Computed values

SrAg2Au3 (space group Cmmm)
functional: GGA-PBEsol
remark: doubtful: it includes the strain energy of another functional's geometry
energy of mixing ΔE_mix (reference states: SrAg5 and SrAu5, both in space group P6/mmm): -41.94 meV/atom